Calculated properties

vdW-DF-cx run on orthorhombic CaLa2Zn (Immm) (remark: doubtful: it includes the strain energy of another functional's geometry) finished: E_form = -0.05 eV atom⁻¹
HSE06 run on cubic Pd3In (Pm-3m) finished: electronic DOS in a window of about ±0.4 eV centered on the Fermi energy = 0.521 states/eV per atom